Simulation summary

Formula	Space group	System	Theory	Remark	Result
rhombohedral calcium lead tin telluride (Ca₂PbSnTe₄)	R3̄m	-	HSE06	-	computed electronic band gap 1.73 eV
orthorhombic Li-Ba-Zn compound Li₄BaZn	Cmmm	-	r²SCAN	-	cell volume per atom 25.9 Å³/atom
hexagonal barium arsenide (BaAs)	P6̄2m	(101̄2)-oriented surface	r²SCAN	may be polar	surface energy 0.61 J/m2
orthorhombic BaSc₄GeN₃	Cmcm	-	r²SCAN	-	computed electronic band gap 0.00 eV